Calculated properties

Crystal & System & Method & Remark & Result \\
\hline
the reaction Ru(PhEt)(chd)* → Ru(chd)* + PhEt* on Ru(0001) precovered with 5.0 H per nm² & 1.59 nm² cell, PhEt: ethylbenzene, chd: 1,3-cyclohexadiene & harmonic transition-state theory on rev-vdW-DF2 & this method missed its lab check on clean surfaces' barriers; the search may have missed a lower arrangement of the layer; the path may rise further; only an estimate, as no saddle converged; may be too fast, as any rise to the separated fragments isn't counted & log10 k$_{fwd}$ (s⁻¹) at 200 °C 3.2; log10 k$_{fwd}$ (s⁻¹) at 300 °C 4.8; log10 k$_{fwd}$ (s⁻¹) at 400 °C 5.9 \\
H-transfer step from adsorbed COH to the Mo(111) surface, COH* → CO* + H* & - & harmonic transition-state theory on optB88-vdW//rev-vdW-DF2 & the same calculation in rev-vdW-DF2 missed its lab check on barriers & log10 k$_{fwd}$ (s⁻¹) at 200 °C 10.6; log10 k$_{fwd}$ (s⁻¹) at 300 °C 11.1; log10 k$_{fwd}$ (s⁻¹) at 400 °C 11.4; common logarithm of the rate constant of the back reaction in s⁻¹ per site, at 300 °C and unit coverages 1.0 \\